Calculated properties

Within HSE06+D3, Cu$_2$Be$_2$Te$_3$ (I-4m2) is found to have a volume per atom of 19.9 Å3/atom.
The (100) surface of HoCu4Cd (F-43m) was studied in r²SCAN, where its surface energy σ equals 1.60 J/m2.
K replacing Pb ($\mathrm{K_{Pb}}$) in Pb$_3$Ta$_2$Nb$_2$O$_{13}$ (Pmma) was studied in r²SCAN, where its FWHM of the defect emission band at 300 K equals 0.66 eV and its defect electron-phonon coupling strength (Huang-Rhys S) equals 19.3.
Within r²SCAN, the (103) surface of AcPt$_2$Si$_2$ (P4/nmm) is found to have a surface energy σ of 1.17 J/m2.
TiSiTe (P4/nmm) was studied in r²SCAN+D4, where its enthalpy of formation equals -0.70 eV atom⁻¹.
Within HSE, beta-ZrNI is found to have a computed minimum direct band gap of 2.75 eV.
The (110) surface of CaLuPd$_2$ (Fm-3m) was studied in r²SCAN, where its surface energy σ equals 0.94 J/m2.
Within r²SCAN+D4, YOI (P4/nmm) is found to have a mass density of 5.36 g/cm3 and a formation energy with respect to competing phases of -113 meV/atom.
Within RPBE, the (010) surface of NiPtSn$_2$ (Pnnm) is found to have a DFT (RPBE) adsorption energy for C* of 3.53 eV, a RPBE adsorption energy of CH$_3$ of 0.66 eV and a ΔE(*C) − ΔE(*CH$_3$) (GGA-RPBE) of 2.86 eV.
a solid solution of 47 mol% GaAs in InAs, Cd-doped at a level of 10^18.45 cm⁻³, grown under hydrogen (10^−1 bar, 600 °C, anion share 0.2) and thermally annealed at 400 °C was studied in HSE (33% exact exchange) with PBEsol spin-orbit shift, where its E$_A$ − E$_V$ equals 0.0262 eV.
Rb$_2$PdAs$_2$ (Cmcm) was studied in r²SCAN+rVV10, where its enthalpy of formation equals -0.61 eV atom⁻¹.
Within r²SCAN, Y3Al4C5 (P3m1) is found to have a volume per atom of 14.4 Å3/atom.
PbAuSe$_3$ (I4/mcm) was studied in r²SCAN+rVV10, where its volume per atom equals 25.1 Å3/atom.
LiTm$_2$AsS$_2$ (P6$_3$/mmc) was studied in HSE, where its mass density equals 6.31 g/cm3.
Within vdW-DF-cx, La$_2$BiI$_2$ (P-3m1) is found to have an IP of the freestanding monolayer of 3.89 eV, a vacuum level offset ΔE$_{vac}$ between the two sides of an isolated layer of 0.00 eV, a computed E$_g$(monolayer) − E$_g$(bulk) of 0.00 eV, a net magnetic moment per unit area of a freestanding monolayer of 0 μB per nm² and an energy of exfoliation of 13.6 meV/Å^2.
LaCuSn (P6$_3$/mmc) was studied in r²SCAN, where its volume per atom equals 25.2 Å3/atom.